Simulation summary

RPA, on RPBE's structures run on W (space group Im-3m), (110) surface, sites: 1 finished: H2O adsorption energy (RPA) = -0.60 eV, NH3 adsorption energy (RPA) = -1.04 eV, RPA adsorption energy of H2O relative to that of NH3 = 0.45 eV
RPA, on RPBE's structures run on γ′-Ni3Al (space group Pm-3m), (111) surface, sites: 1 finished: H2O adsorption energy (RPA) = -0.28 eV, NH3 adsorption energy (RPA) = -0.50 eV, RPA adsorption energy of H2O relative to that of NH3 = 0.22 eV